Computed values

Compound & Symmetry & Functional & Shear modulus of elasticity [GPa] & Modulus of elasticity [GPa] \\
\hline
NiAl2SiO6 & R3 & r²SCAN+U & 149.8 & 375 \\
La₂PdIn₈ & P4/mmm & DFT-r2SCAN & 31.2 & 80 \\